DFT results

When an O vacancy near the interface of amorphous Al2O3 on β-Ga2O3(-201) (0.7 Å into the amorphous Al2O3 from interface 2, at a site bonded to 2 Al + 2 Ga) is calculated with DFT-r2SCAN (remark: one site in one model; shallow levels aren't counted; a lower structure may be missing), the stable charge with the Fermi level at the VBM of β-Ga2O3 is 2 e and the stable charge with the Fermi level at the CBM of β-Ga2O3 is 0.00 e.